First-principles data

monoclinic LiCe$_{2}$Br$_{8}$ (lithium cerium bromide) in C2/m | r2SCAN+rVV10 | ⟨q$_{Bader}$⟩(Li) 0.91 e | ⟨q$_{Bader}$⟩(Ce) 2.02 e | ⟨q$_{Bader}$⟩(Br) -0.62 e
Bi2IrSe4Cl in C2/m | r2SCAN+rVV10 | ⟨q$_{Bader}$⟩(Bi) 1.19 e | ⟨q$_{Bader}$⟩(Ir) 0.28 e | ⟨q$_{Bader}$⟩(Se) -0.49 e | ⟨q$_{Bader}$⟩(Cl) -0.71 e
tetragonal La$_{6}$MgAg intermetallic in I4/mmm | DFT (r2SCAN) | ⟨q$_{Bader}$⟩(La) 0.33 e | ⟨q$_{Bader}$⟩(Mg) -0.48 e | ⟨q$_{Bader}$⟩(Ag) -1.52 e
monoclinic Sr$_{3}$In$_{2}$N$_{4}$ (strontium indium nitride) in C2/c | DFT (r2SCAN) | ⟨q$_{Bader}$⟩(Sr) 1.46 e | ⟨q$_{Bader}$⟩(In) 1.27 e | ⟨q$_{Bader}$⟩(N) -1.73 e
orthorhombic NaY(BH$_{4}$)$_{4}$ in C222$_{1}$ | DFT (r2SCAN) | ⟨q$_{Bader}$⟩(Na) 0.90 e | ⟨q$_{Bader}$⟩(Y) 2.11 e | ⟨q$_{Bader}$⟩(B) 1.77 e | ⟨q$_{Bader}$⟩(H) -0.63 e
tetragonal Fe$_{14}$AlSi (iron aluminum silicide) in P4/mmm | DFT (r2SCAN) | ⟨q$_{Bader}$⟩(Fe) -0.07 e | ⟨q$_{Bader}$⟩(Al) 1.39 e | ⟨q$_{Bader}$⟩(Si) -0.35 e
monoclinic Cs$_{2}$Cu$_{2}$CdBr$_{6}$ (cesium copper cadmium bromide) in C2/m | r2SCAN+rVV10 | ⟨q$_{Bader}$⟩(Cs) 0.86 e | ⟨q$_{Bader}$⟩(Cu) 0.49 e | ⟨q$_{Bader}$⟩(Cd) 1.07 e | ⟨q$_{Bader}$⟩(Br) -0.63 e
monoclinic V$_{3}$W$_{6}$Cr$_{2}$ intermetallic in C2/m | DFT (r2SCAN) | ⟨q$_{Bader}$⟩(V) 0.73 e | ⟨q$_{Bader}$⟩(W) -0.40 e | ⟨q$_{Bader}$⟩(Cr) 0.12 e
Ta2InC in P63/mmc | DFT (r2SCAN) | ⟨q$_{Bader}$⟩(Ta) 1.26 e | ⟨q$_{Bader}$⟩(In) -0.49 e | ⟨q$_{Bader}$⟩(C) -2.03 e
triclinic Fe$_{3}$Co intermetallic in P$\bar{1}$ | DFT (r2SCAN) | ⟨q$_{Bader}$⟩(Fe) 0.08 e | ⟨q$_{Bader}$⟩(Co) -0.23 e
triclinic Ca$_{3}$Co$_{3}$N$_{5}$ (calcium cobalt nitride) in P$\bar{1}$ | DFT (r2SCAN) | ⟨q$_{Bader}$⟩(Ca) 1.46 e | ⟨q$_{Bader}$⟩(Co) 1.00 e | ⟨q$_{Bader}$⟩(N) -1.48 e
Sr10Ca in C2/m | DFT (r2SCAN) | ⟨q$_{Bader}$⟩(Sr) 0.13 e | ⟨q$_{Bader}$⟩(Ca) -1.26 e
monoclinic La$_{3}$Pt$_{4}$Al$_{2}$ intermetallic in C2/m | DFT (r2SCAN) | ⟨q$_{Bader}$⟩(La) 1.57 e | ⟨q$_{Bader}$⟩(Pt) -2.03 e | ⟨q$_{Bader}$⟩(Al) 1.70 e
rhombohedral Sr$_{2}$Mg$_{15}$Al$_{2}$ intermetallic in R$\bar{3}$m | DFT (r2SCAN) | ⟨q$_{Bader}$⟩(Sr) 1.28 e | ⟨q$_{Bader}$⟩(Mg) 0.84 e | ⟨q$_{Bader}$⟩(Al) -1.66 e
monoclinic CuMnRhO$_{6}$ (copper manganese rhodium oxide) in C2/c | r2SCAN+U | ⟨q$_{Bader}$⟩(Cu) 1.36 e | ⟨q$_{Bader}$⟩(Mn) 2.02 e | ⟨q$_{Bader}$⟩(Rh) 1.90 e | ⟨q$_{Bader}$⟩(O) -0.88 e
monoclinic Sr$_{3}$B$_{2}$Se$_{6}$ in C2/c | r2SCAN+rVV10 | ⟨q$_{Bader}$⟩(Sr) 1.52 e | ⟨q$_{Bader}$⟩(B) 0.87 e | ⟨q$_{Bader}$⟩(Se) -1.05 e
orthorhombic Ba$_{3}$SrCo$_{4}$O$_{12}$ (barium strontium cobalt oxide) in Pmm2 | r2SCAN+U | ⟨q$_{Bader}$⟩(Ba) 1.64 e | ⟨q$_{Bader}$⟩(Sr) 1.69 e | ⟨q$_{Bader}$⟩(Co) 1.60 e | ⟨q$_{Bader}$⟩(O) -1.08 e
rhombohedral Na$_{4}$In$_{3}$SbSe$_{8}$ in R$\bar{3}$m | r2SCAN+rVV10 | ⟨q$_{Bader}$⟩(Na) 0.85 e | ⟨q$_{Bader}$⟩(In) 1.27 e | ⟨q$_{Bader}$⟩(Sb) 1.09 e | ⟨q$_{Bader}$⟩(Se) -1.04 e
tetragonal Gd$_{2}$Pd$_{2}$Cd intermetallic in P4/mbm | DFT (r2SCAN) | ⟨q$_{Bader}$⟩(Gd) 1.51 e | ⟨q$_{Bader}$⟩(Pd) -1.29 e | ⟨q$_{Bader}$⟩(Cd) -0.44 e
GaVF4 in C2/c | r2SCAN+U | ⟨q$_{Bader}$⟩(Ga) 0.92 e | ⟨q$_{Bader}$⟩(V) 2.13 e | ⟨q$_{Bader}$⟩(F) -0.76 e
tetragonal FePd$_{9}$Ag$_{2}$ intermetallic in P4/mmm | DFT (r2SCAN) | ⟨q$_{Bader}$⟩(Fe) 0.88 e | ⟨q$_{Bader}$⟩(Pd) -0.13 e | ⟨q$_{Bader}$⟩(Ag) 0.15 e
Zr4O in R-3 | DFT (r2SCAN) | ⟨q$_{Bader}$⟩(Zr) 0.37 e | ⟨q$_{Bader}$⟩(O) -1.50 e
hexagonal Ba$_{3}$(BO$_{3}$)P in P6$_{3}$/mmc | DFT (r2SCAN) | ⟨q$_{Bader}$⟩(Ba) 1.47 e | ⟨q$_{Bader}$⟩(B) 2.39 e | ⟨q$_{Bader}$⟩(P) -1.98 e | ⟨q$_{Bader}$⟩(O) -1.61 e
K2TlYF6 in R3 | DFT (r2SCAN) | ⟨q$_{Bader}$⟩(K) 0.90 e | ⟨q$_{Bader}$⟩(Tl) 0.88 e | ⟨q$_{Bader}$⟩(Y) 2.36 e | ⟨q$_{Bader}$⟩(F) -0.84 e
Y3Co2Si7 in Amm2 | DFT (r2SCAN) | ⟨q$_{Bader}$⟩(Y) 1.63 e | ⟨q$_{Bader}$⟩(Co) -1.10 e | ⟨q$_{Bader}$⟩(Si) -0.39 e
monoclinic Hf$_{4}$Ta$_{2}$Ga$_{3}$C$_{3}$ (hafnium tantalum gallium carbide) in C2/c | DFT (r2SCAN) | ⟨q$_{Bader}$⟩(Hf) 1.67 e | ⟨q$_{Bader}$⟩(Ta) 1.34 e | ⟨q$_{Bader}$⟩(Ga) -0.96 e | ⟨q$_{Bader}$⟩(C) -2.16 e
NbPd2Ge3 in Pmc21 | DFT (r2SCAN) | ⟨q$_{Bader}$⟩(Nb) 1.04 e | ⟨q$_{Bader}$⟩(Pd) -0.43 e | ⟨q$_{Bader}$⟩(Ge) -0.06 e
Mg2TaWO6 in R3 | r2SCAN+U | ⟨q$_{Bader}$⟩(Mg) 1.76 e | ⟨q$_{Bader}$⟩(Ta) 3.00 e | ⟨q$_{Bader}$⟩(W) 2.05 e | ⟨q$_{Bader}$⟩(O) -1.43 e
monoclinic Tl$_{2}$CaPaTe$_{4}$ (thallium calcium protactinium telluride) in P2/m | r2SCAN+rVV10 | ⟨q$_{Bader}$⟩(Tl) 0.49 e | ⟨q$_{Bader}$⟩(Ca) 1.46 e | ⟨q$_{Bader}$⟩(Pa) 1.87 e | ⟨q$_{Bader}$⟩(Te) -1.08 e
ErZn3 in Pnma | DFT (r2SCAN) | ⟨q$_{Bader}$⟩(Er) 1.53 e | ⟨q$_{Bader}$⟩(Zn) -0.51 e
tetragonal Sr$_{2}$RhPd$_{3}$Ga$_{4}$ intermetallic in P$\bar{4}$m2 | DFT (r2SCAN) | ⟨q$_{Bader}$⟩(Sr) 1.41 e | ⟨q$_{Bader}$⟩(Rh) -0.78 e | ⟨q$_{Bader}$⟩(Pd) -0.94 e | ⟨q$_{Bader}$⟩(Ga) 0.20 e
cubic Rb$_{2}$CrBr$_{6}$ (rubidium chromium bromide) in Fm$\bar{3}$m | r2SCAN+U+rVV10 | ⟨q$_{Bader}$⟩(Rb) 0.86 e | ⟨q$_{Bader}$⟩(Cr) 1.48 e | ⟨q$_{Bader}$⟩(Br) -0.53 e